Simulation summary

Calculations on Sn$_2$ZnNiU$_2$ in P$\bar{6}$m2 with r2SCAN meta-GGA yield a net magnetic moment μ of 1.0 μB per atom.